{"formula": "V-Pd-Cu compound VPd3Cu2", "sg": "P4/mmm", "xc": "DFT (r2SCAN)", "cell parameter a [Å]": 2.749, "unit cell dimension c [Å]": 10.69, "density ρ [g cm⁻³]": 10.22, "avg. NN distance rNN [Å]": 2.628, "smallest interatomic separation [Å]": 2.601}
{"formula": "Nb-W-Mo compound Nb2W2Mo3", "sg": "C2/m", "case": "(100)-oriented surface, 5.0 Å film", "xc": "DFT (r2SCAN)", "density of electronic states g(E) within roughly 0.2 eV on either side of the Fermi level [states/eV per atom]": 1.155}
{"formula": "SnSi3C2Ge2", "sg": "C2", "case": "neutral vacancy on the Si sublattice (V_Si) (site 2 of 2), 32-atom cell, from the pure elements", "xc": "hybrid DFT (HSE06)", "remark": "doubtful: it includes the strain energy of another functional's geometry", "defect formation energy [eV]": 3.57}
{"formula": "Co3PtNi2", "sg": "I41/amd", "xc": "DFT (PBEsol)", "magnetization M [Bohr magnetons per atom]": 1.14}
{"formula": "MgAs2O6", "sg": "P-31m", "case": "(11-20) surface, 7.2 Å film", "xc": "DFT-LDA", "remark": "doubtful: it includes the strain energy of another functional's geometry", "surface formation energy [J m⁻²]": 1.74}
{"formula": "layered perovskite distrontium ruthenate", "sg": "I4/mmm", "case": "(100)-oriented surface, 5.7 Å film", "xc": "DFT (PBEsol)", "density of electronic states g(E) within roughly 0.2 eV on either side of the Fermi level [states/eV per atom]": 0.982}
{"formula": "InGa5AlSb7 (indium gallium aluminum antimonide)", "sg": "Cm", "case": "Sn substitutional on Sb (Sn_Sb) (site 4 of 7), 1 in 21", "xc": "DFT-LDA", "remark": "doubtful: it includes the strain energy of another functional's geometry", "substitution energy E_sub [eV]": 0.52}
{"formula": "Zr-Co-Sn compound Zr2Co2Sn", "sg": "P4/mbm", "case": "(100)-oriented surface, 14.2 Å film", "xc": "hybrid DFT (HSE06)", "E_vac − EF [eV]": 3.21}
{"formula": "Ga7AlP2Sb6", "sg": "Cm", "case": "Ge substituting for Ga (site 4 of 7), 1 in 21", "xc": "PET-OMat-S+D3(BJ) (machine-learned potential)", "substitution energy E_sub [eV]": 0.92}
{"formula": "Sr-Mg-Zn compound Sr5Mg4Zn", "sg": "P4/mmm", "case": "(101)-oriented surface, 8.0 Å film", "xc": "hybrid DFT (HSE06)", "remark": "doubtful: it includes the strain energy of another functional's geometry", "surface formation energy [J m⁻²]": 0.52}
{"formula": "Zr2Se3Te", "sg": "C2/m", "case": "neutral vacancy on the Se sublattice (V_Se) (site 3 of 3), 36-atom cell, from the pure elements", "xc": "r2SCAN+D3(BJ)", "defect formation energy [eV]": 3.33}
{"formula": "Sc2ZrCo3", "sg": "P-3m1", "case": "neutral Sc vacancy (site 1 of 3), 36-atom cell", "xc": "r2SCAN+rVV10", "density of electronic states g(E) within roughly 0.4 eV on either side of the Fermi level [states/eV per atom]": 0.525, "spin polarization near EF [%]": -1.58, "net spin magnetization integrated over the cell [Bohr magnetons]": 7.033, "largest local magnetic moment (spin contribution) [Bohr magnetons]": 1.176}
{"formula": "Mg-La-Y compound Mg2LaY2", "sg": "Cmcm", "xc": "PET-OMat-S (machine-learned potential)", "mean atomic volume [Å³ per atom]": 29.9}
{"formula": "La-Ni-Ir-Zn compound La3NiIr2Zn3", "sg": "P-62m", "xc": "optB88-vdW", "remark": "doubtful: it includes the strain energy of another functional's geometry", "ΔH_mix relative to LaIrZn (P-62m) and LaNiZn (P-62m) [meV per atom]": -19.46}
{"formula": "KNaC2", "sg": "Pnma", "xc": "hybrid DFT (HSE06)", "mean atomic volume [Å³ per atom]": 19.3}
{"formula": "BaInP (barium indium phosphide)", "sg": "P4/nmm", "case": "neutral vacancy on the In sublattice (V_In), 24-atom cell", "xc": "hybrid DFT (HSE06)", "remark": "doubtful: the average over energy may be far from the value at the Fermi level itself, and can even change the other way", "density of electronic states g(E) within roughly 0.4 eV on either side of the Fermi level [states/eV per atom]": 0.355}